DFT results

DFT (LDA) gives C14H24Ge2 (space group C2/m) (remark: doubtful) a mean electron mass of 1.76 m_e.

HSE06+D3(BJ) predicts that C16F8I2 (space group P2_1/c) (at p = 6 GPa) has a mean electron mass of 1.92 m_e.

DFT (LDA) predicts that Rb2LiNF6 (space group Fm-3m) has a mean electron mass of 1.78 m_e.

HSE06+D3 predicts that C4H12Br4FeAs (space group F-43m) (remark: doubtful) has a mean electron mass of 3.43 m_e.

r2SCAN+D3(BJ) predicts that YInS3 (space group Cmc2_1) has a mean electron mass of 0.45 m_e.

DFT-PBEsol gives BaGa4O7 (space group Pmn2_1) (+0.5% equibiaxial strain in (001)) a mean electron mass of 0.33 m_e.

DFT-PBEsol predicts that KNa2AgO2 (space group I4/mmm) has a mean electron mass of 0.88 m_e.

DFT-PBEsol predicts that SiGe3N4O2 (space group P1) (+4.5% biaxial strain in the (001) plane) has a mean electron mass of 0.35 m_e.

DFT-HSE06 gives InAl6Sb7 (space group R3) (remark: doubtful) a mean electron mass of 0.29 m_e.

DFT-PBEsol predicts that Ga4AlAs3Sb2 (space group Imm2) (at p = 0.5 GPa) (remark: doubtful: the gap is so narrow that the bands may be inverted) has a mean electron mass of 0.02 m_e.

TASK gives CO2 (space group Pa-3) (remark: doubtful) a mean electron mass of 8.01 m_e.

DFT-PBEsol gives Rb2AgBr7 (space group I4/mmm) a mean electron mass of 0.13 m_e.